Q: What does r2SCAN meta-GGA give for trigonal CuInS2 (#156)?
A: The shear modulus is 19 GPa and the Young's modulus is 53 GPa.

Q: What does r2SCAN meta-GGA give for monoclinic YFe3RhAs12 (#11)?
A: The shear modulus is 95 GPa and the Young's modulus is 230 GPa.

Task: estimate the r2SCAN+rVV10 result for PbGe2O6 (P-31m).
Answer: shear modulus 100 GPa and Young's modulus 256 GPa

Task: estimate the r2SCAN+rVV10 result for trigonal Sn2GeTe3 (#156).
Answer: shear modulus 23 GPa and Young's modulus 57 GPa

Q: What does r2SCAN+U give for trigonal MgBeO2 (#156)?
A: The shear modulus is 71.8 GPa and the Young's modulus is 188 GPa.

Task: estimate the r2SCAN+rVV10 result for rhombohedral CdI (#160).
Answer: shear modulus 8 GPa and Young's modulus 20 GPa

Task: estimate the r2SCAN+rVV10 result for cubic MgIn3N4 (#215).
Answer: shear modulus 38 GPa and Young's modulus 103 GPa

Q: What does r2SCAN meta-GGA give for tetragonal CsZnBi2 (#139)?
A: The shear modulus is 11 GPa and the Young's modulus is 29 GPa.

Task: estimate the r2SCAN meta-GGA result for tetragonal TaMoN (#129).
Answer: shear modulus 184 GPa and Young's modulus 465 GPa

Q: What does r2SCAN+rVV10 give for cubic TlLa6Te8 (#225)?
A: The shear modulus is 24 GPa and the Young's modulus is 61 GPa.

Task: estimate the r2SCAN meta-GGA result for tetragonal La2NiSe2S2 (#139).
Answer: shear modulus 41 GPa and Young's modulus 106 GPa

Task: estimate the r2SCAN+rVV10 result for tetragonal NaTlTe2 (#122).
Answer: shear modulus 4 GPa and Young's modulus 11 GPa

Task: estimate the r2SCAN meta-GGA result for orthorhombic CaSn4 (#63).
Answer: shear modulus 15 GPa and Young's modulus 40 GPa

Q: What does r2SCAN+U give for orthorhombic KCuO2 (#47)?
A: The shear modulus is 31.3 GPa and the Young's modulus is 80.5 GPa.

Task: estimate the r2SCAN+rVV10 result for orthorhombic Cs2BiSb (#19).
Answer: shear modulus 4 GPa and Young's modulus 12 GPa

Task: estimate the r2SCAN meta-GGA result for monoclinic Zr6C2ON2 (#12).
Answer: shear modulus 127 GPa and Young's modulus 316 GPa

Task: estimate the r2SCAN meta-GGA result for cubic BeB4 (#229).
Answer: shear modulus 161 GPa and Young's modulus 381 GPa

Task: estimate the r2SCAN meta-GGA result for Ag2CdGeS4 (P-42m).
Answer: shear modulus 16 GPa and Young's modulus 45 GPa

Q: What does r2SCAN meta-GGA give for hexagonal ScSe (#194)?
A: The shear modulus is 52 GPa and the Young's modulus is 131 GPa.

Q: What does r2SCAN meta-GGA give for Cd3Ga2As2Se2S (Cm)?
A: The shear modulus is 25 GPa and the Young's modulus is 66 GPa.

Q: What does r2SCAN meta-GGA give for TiTa4B10 (P6/mmm)?
A: The shear modulus is 224 GPa and the Young's modulus is 539 GPa.

Q: What does r2SCAN meta-GGA give for tetragonal MoRe (#131)?
A: The shear modulus is 131 GPa and the Young's modulus is 347 GPa.

Task: estimate the r2SCAN meta-GGA result for monoclinic Li3ScTi4Co2Ni3Ge5 (#5).
Answer: shear modulus 92 GPa and Young's modulus 226 GPa

Task: estimate the r2SCAN meta-GGA result for triclinic ordered Ga0.5Al1.5S3 (#1).
Answer: shear modulus 26 GPa and Young's modulus 64 GPa

Q: What does r2SCAN meta-GGA give for orthorhombic Nb3GaC (#63)?
A: The shear modulus is 99 GPa and the Young's modulus is 256 GPa.

Task: estimate the r2SCAN+U result for monoclinic LaLuTi2O7 (#4).
Answer: shear modulus 74 GPa and Young's modulus 192 GPa

Q: What does r2SCAN meta-GGA give for monoclinic Li2Cd3Cl8 (#12)?
A: The shear modulus is 10 GPa and the Young's modulus is 27 GPa.

Q: What does r2SCAN meta-GGA give for orthorhombic Li3Ba2AgTe4 (#26)?
A: The shear modulus is 17 GPa and the Young's modulus is 43 GPa.

Q: What does r2SCAN meta-GGA give for cubic Sn3S4 (#221)?
A: The shear modulus is 26 GPa and the Young's modulus is 69 GPa.

Task: estimate the r2SCAN+rVV10 result for CdTe2 (Pa-3).
Answer: shear modulus 18 GPa and Young's modulus 47 GPa

Task: estimate the r2SCAN meta-GGA result for trigonal Ni3BeZn2 (#164).
Answer: shear modulus 49 GPa and Young's modulus 135 GPa

Task: estimate the r2SCAN meta-GGA result for AlCr2Nb3O12 (P2/c).
Answer: shear modulus 88 GPa and Young's modulus 233 GPa